{"formula": "Fr2RbSbBr6", "sg": "Fm-3m", "xc": "HSE06 hybrid DFT", "calculated minimum direct energy gap [eV]": 3.57, "calculated E_gap with SO coupling [eV]": 3.43, "calculated direct band gap with SOC [eV]": 3.43}
{"formula": "ZrTaNbIr", "sg": "F-43m", "xc": "r2SCAN meta-GGA", "reflectance at a wavelength of 450 nm [%]": 62, "reflectance at a wavelength of 550 nm [%]": 60, "reflectance at a wavelength of 633 nm [%]": 57, "reflectance at a wavelength of 650 nm [%]": 59}
{"formula": "YMg4Ag2", "sg": "Cmmm", "xc": "r2SCAN meta-GGA", "yttrium 4d occupation number per atom": 2.2, "yttrium 4d band centre (filled states only, Fermi level at zero) [eV]": -1.62, "silver 4d occupation number per atom": 9.8, "silver 4d band centre (filled states only, Fermi level at zero) [eV]": -5.31}
{"formula": "La2TiPd9", "sg": "P4/mmm", "xc": "r2SCAN meta-GGA", "unscreened Drude plasma frequency ħω_p [eV]": 3.59, "lowest plasmon energy ħω_pl [eV]": 10.01, "percentage of solar radiation absorbed by an opaque slab [%]": 49, "T_vis of a 10 nm film [%]": 19, "bandwidth of hyperbolic dispersion [eV]": 0.00, "interband ε_2 averaged over 800–2500 nm": 15}
{"formula": "P15H", "sg": "P-1", "xc": "r²SCAN+rVV10", "V_zz at the H nucleus [×10²¹ V/m²]": 1.58, "hydrogen electric field gradient (EFG) asymmetry parameter": 0.06, "modulus of the hydrogen nuclear quadrupole coupling e²Qq/h [MHz]": 0.109, "highest H NQR frequency [MHz]": 0.084}
{"formula": "Y5NiPb3", "sg": "P63/mcm", "xc": "r2SCAN meta-GGA", "first-neighbor distance r(Y–Ni) [Å]": 2.75, "first-neighbor distance r(Y–Pb) [Å]": 3.18}
{"formula": "Ca2Co2GaC", "sg": "Immm", "xc": "r2SCAN meta-GGA", "carbon 2p occupation number per atom": 3.7, "carbon 2p band centre (filled states only, Fermi level at zero) [eV]": -3.12}
{"formula": "Rb2AgAuBr6", "sg": "I4/mmm", "xc": "r²SCAN+rVV10", "m* of holes parallel to the (001) plane [m₀]": 0.30, "hole effective mass along the c axis [m₀]": 0.42}
{"formula": "Ba4FeOs2O12", "sg": "R-3m", "xc": "HSE06 hybrid DFT", "calculated bandgap energy [eV]": 0.00}
{"formula": "Hf2Se3", "sg": "P2_1/m", "xc": "r2SCAN meta-GGA", "absorption cross section per unit volume of a small sphere in water from 400 to 700 nm [μm²/μm³]": 13, "absorption cross section per unit volume of a small sphere in water from 700 to 1350 nm [μm²/μm³]": 9.5}
{"formula": "ordered Cd0.5Zn0.5Cl2", "sg": "C2/m", "xc": "r²SCAN+rVV10", "electron band mass [m₀]": 0.38}
{"formula": "Mg2CdZn2Se5", "sg": "Imm2", "xc": "r²SCAN+rVV10", "electron effective mass along the a axis [m₀]": 0.16, "electron effective mass m_e* along the b direction [m₀]": 0.18, "m_e* along c [m₀]": 0.18}